At the DFT-r2SCAN level, orthorhombic rubidium metaarsenite (RbAsO₂) [Pbcm, #57] (at 300 K) shows a size of cubic forces relative to harmonic forces in per cent for classical thermal motion of 18, a percentage contribution of four-phonon processes to the scattering of heat-carrying phonons of 21 and a coherence contribution to lattice thermal conductivity in percent of 9.
At the DFT-r2SCAN level, C-type yttria (at 300 K) shows a size of cubic forces relative to harmonic forces in per cent for classical thermal motion of 14, a percentage contribution of four-phonon processes to the scattering of heat-carrying phonons of 2 and a coherence contribution to lattice thermal conductivity in percent of 7.
According to r2SCAN+U, rhombohedral FeCrF₆ [R3̄, #148] (at 600 K) has a size of cubic forces relative to harmonic forces in per cent for classical thermal motion of 26, a percentage contribution of four-phonon processes to the scattering of heat-carrying phonons of 16 and a coherence contribution to lattice thermal conductivity in percent of 12.
At the DFT-r2SCAN level, cubic InAl₃As₄ [P4̄3m, #215] (at 300 K) shows a size of cubic forces relative to harmonic forces in per cent for classical thermal motion of 16, a percentage contribution of four-phonon processes to the scattering of heat-carrying phonons of 13 and a coherence contribution to lattice thermal conductivity in percent of 1.
At the DFT-r2SCAN level, triclinic SrMoN₃ [P1, #1] (at 600 K) shows a size of cubic forces relative to harmonic forces in per cent for classical thermal motion of 21, a percentage contribution of four-phonon processes to the scattering of heat-carrying phonons of 14 and a coherence contribution to lattice thermal conductivity in percent of 12.
According to DFT-r2SCAN, monoclinic hafnium titanate (HfTiO₄) [P2/c, #13] (at 300 K) has a size of cubic forces relative to harmonic forces in per cent for classical thermal motion of 13, a percentage contribution of four-phonon processes to the scattering of heat-carrying phonons of 6 and a coherence contribution to lattice thermal conductivity in percent of 11.
According to r2SCAN+U, La2ZnFeO6 [R-3] (at 300 K) has a size of cubic forces relative to harmonic forces in per cent for classical thermal motion of 17, a percentage contribution of four-phonon processes to the scattering of heat-carrying phonons of 20 and a coherence contribution to lattice thermal conductivity in percent of 39.
At the r2SCAN+rVV10 level, o'-diphosphorus pentoxide (at 600 K) shows a size of cubic forces relative to harmonic forces in per cent for classical thermal motion of 18, a percentage contribution of four-phonon processes to the scattering of heat-carrying phonons of 22 and a coherence contribution to lattice thermal conductivity in percent of 15.
According to r2SCAN+rVV10, MnSbSe4 [C2/m] (at 300 K) has a size of cubic forces relative to harmonic forces in per cent for classical thermal motion of 20, a percentage contribution of four-phonon processes to the scattering of heat-carrying phonons of 6 and a coherence contribution to lattice thermal conductivity in percent of 1.
According to r2SCAN+U, rhombohedral VSiF₆ [R3̄, #148] (at 300 K) has a size of cubic forces relative to harmonic forces in per cent for classical thermal motion of 14, a percentage contribution of four-phonon processes to the scattering of heat-carrying phonons of 18 and a coherence contribution to lattice thermal conductivity in percent of 3.
At the r2SCAN+rVV10 level, monoclinic Zn₂Sn₂Sb₃As [C2, #5] (at 600 K) shows a size of cubic forces relative to harmonic forces in per cent for classical thermal motion of 27, a percentage contribution of four-phonon processes to the scattering of heat-carrying phonons of 21 and a coherence contribution to lattice thermal conductivity in percent of 3.
At the r2SCAN+rVV10 level, BaLaCuS3 [Pnma] (at 600 K) shows a size of cubic forces relative to harmonic forces in per cent for classical thermal motion of 28, a percentage contribution of four-phonon processes to the scattering of heat-carrying phonons of 17 and a coherence contribution to lattice thermal conductivity in percent of 22.
At the DFT-r2SCAN level, orthorhombic barium gallate (BaGa₂O₄) [Cmc2₁, #36] (at 300 K) shows a size of cubic forces relative to harmonic forces in per cent for classical thermal motion of 18, a percentage contribution of four-phonon processes to the scattering of heat-carrying phonons of 9 and a coherence contribution to lattice thermal conductivity in percent of 15.
At the r2SCAN+rVV10 level, hexagonal WMo₃Se₈ [P6̄m2, #187] (at 300 K) shows a size of cubic forces relative to harmonic forces in per cent for classical thermal motion of 12, a percentage contribution of four-phonon processes to the scattering of heat-carrying phonons of 2 and a coherence contribution to lattice thermal conductivity in percent of 0.00.
At the DFT-r2SCAN level, cubic ZnBe₃Te₄ [P4̄3m, #215] (at 300 K) shows a size of cubic forces relative to harmonic forces in per cent for classical thermal motion of 17, a percentage contribution of four-phonon processes to the scattering of heat-carrying phonons of 8 and a coherence contribution to lattice thermal conductivity in percent of 1.
According to DFT-r2SCAN, brannerite-type thorium titanate (at 300 K) has a size of cubic forces relative to harmonic forces in per cent for classical thermal motion of 14, a percentage contribution of four-phonon processes to the scattering of heat-carrying phonons of 16 and a coherence contribution to lattice thermal conductivity in percent of 14.
At the r2SCAN+rVV10 level, tetragonal Ag₂GaAlTe₄ [I4̄, #82] (at 300 K) shows a size of cubic forces relative to harmonic forces in per cent for classical thermal motion of 22, a percentage contribution of four-phonon processes to the scattering of heat-carrying phonons of 26 and a coherence contribution to lattice thermal conductivity in percent of 5.
According to DFT-r2SCAN, rhombohedral Sr₃Rh₂O₆ [R3̄c, #167] (at 300 K) has a size of cubic forces relative to harmonic forces in per cent for classical thermal motion of 16, a percentage contribution of four-phonon processes to the scattering of heat-carrying phonons of 4 and a coherence contribution to lattice thermal conductivity in percent of 10.
At the r2SCAN+rVV10 level, tetragonal SrAu₂Se₂ [I4₁/amd, #141] (at 300 K) shows a size of cubic forces relative to harmonic forces in per cent for classical thermal motion of 26, a percentage contribution of four-phonon processes to the scattering of heat-carrying phonons of 30 and a coherence contribution to lattice thermal conductivity in percent of 17.
At the r2SCAN+U+rVV10 level, orthorhombic CoMoTeO₆ [P2₁2₁2, #18] (at 300 K) shows a size of cubic forces relative to harmonic forces in per cent for classical thermal motion of 15, a percentage contribution of four-phonon processes to the scattering of heat-carrying phonons of 10 and a coherence contribution to lattice thermal conductivity in percent of 16.
At the r2SCAN+U+rVV10 level, MoI3 [P63/mcm] (at 300 K) shows a size of cubic forces relative to harmonic forces in per cent for classical thermal motion of 20, a percentage contribution of four-phonon processes to the scattering of heat-carrying phonons of 22 and a coherence contribution to lattice thermal conductivity in percent of 2.
At the DFT-r2SCAN level, hexagonal praseodymium sesquioxide (at 300 K) shows a size of cubic forces relative to harmonic forces in per cent for classical thermal motion of 16, a percentage contribution of four-phonon processes to the scattering of heat-carrying phonons of 14 and a coherence contribution to lattice thermal conductivity in percent of 5.
At the r2SCAN+rVV10 level, tetragonal Ba₅Sb₃F [I4/mcm, #140] (at 300 K) shows a size of cubic forces relative to harmonic forces in per cent for classical thermal motion of 20, a percentage contribution of four-phonon processes to the scattering of heat-carrying phonons of 19 and a coherence contribution to lattice thermal conductivity in percent of 31.
At the r2SCAN+rVV10 level, orthorhombic Cu₃TaTe₂Se₂ [Cmm2, #35] (at 300 K) shows a size of cubic forces relative to harmonic forces in per cent for classical thermal motion of 19, a percentage contribution of four-phonon processes to the scattering of heat-carrying phonons of 7 and a coherence contribution to lattice thermal conductivity in percent of 1.
At the DFT-r2SCAN level, trigonal BaNbSbO₆ [P3̄1c, #163] (at 300 K) shows a size of cubic forces relative to harmonic forces in per cent for classical thermal motion of 14, a percentage contribution of four-phonon processes to the scattering of heat-carrying phonons of 8 and a coherence contribution to lattice thermal conductivity in percent of 8.
At the r2SCAN+rVV10 level, triclinic BaAu₂GeSe₃S [P1, #1] (at 300 K) shows a size of cubic forces relative to harmonic forces in per cent for classical thermal motion of 20, a percentage contribution of four-phonon processes to the scattering of heat-carrying phonons of 15 and a coherence contribution to lattice thermal conductivity in percent of 8.
According to DFT-r2SCAN, trigonal NiMnSe₂ [P3̄m1, #164] (at 600 K) has a size of cubic forces relative to harmonic forces in per cent for classical thermal motion of 30, a percentage contribution of four-phonon processes to the scattering of heat-carrying phonons of 22 and a coherence contribution to lattice thermal conductivity in percent of 14.
According to DFT-r2SCAN, SnGeO4 [I41md] (at 300 K) has a size of cubic forces relative to harmonic forces in per cent for classical thermal motion of 12, a percentage contribution of four-phonon processes to the scattering of heat-carrying phonons of 5 and a coherence contribution to lattice thermal conductivity in percent of 3.
According to r2SCAN+rVV10, CdI2-type zirconium ditelluride (at 600 K) has a size of cubic forces relative to harmonic forces in per cent for classical thermal motion of 27, a percentage contribution of four-phonon processes to the scattering of heat-carrying phonons of 10 and a coherence contribution to lattice thermal conductivity in percent of 2.
According to r2SCAN+U, orthorhombic sodium manganese dioxide (at 300 K) has a size of cubic forces relative to harmonic forces in per cent for classical thermal motion of 16, a percentage contribution of four-phonon processes to the scattering of heat-carrying phonons of 18 and a coherence contribution to lattice thermal conductivity in percent of 3.
At the r2SCAN+U level, orthorhombic La₂FeSbO₇ [Imma, #74] (at 600 K) shows a size of cubic forces relative to harmonic forces in per cent for classical thermal motion of 20, a percentage contribution of four-phonon processes to the scattering of heat-carrying phonons of 22 and a coherence contribution to lattice thermal conductivity in percent of 39.
According to DFT-r2SCAN, MgAs4 [P41212] (at 300 K) has a size of cubic forces relative to harmonic forces in per cent for classical thermal motion of 16, a percentage contribution of four-phonon processes to the scattering of heat-carrying phonons of 7 and a coherence contribution to lattice thermal conductivity in percent of 5.